First-principles data

MACE-MPA-0 (machine-learned potential) run on hexagonal BiSnNi2 [P-6m2] finished: elastic constant C44 = 60.13 GPa, Poisson's ratio (Hill average) = 0.295, longitudinal speed of sound in a polycrystal = 3.837 km/s, transverse speed of sound in a polycrystal = 2.069 km/s, elastic Debye temperature = 258.8 K
rigid-ion Morse (force field) run on Li8GeO6 [R-3] finished: elastic constant C44 = 56.53 GPa, Poisson's ratio (Hill average) = 0.368, longitudinal speed of sound in a polycrystal = 8.140 km/s, transverse speed of sound in a polycrystal = 3.715 km/s, elastic Debye temperature = 616.0 K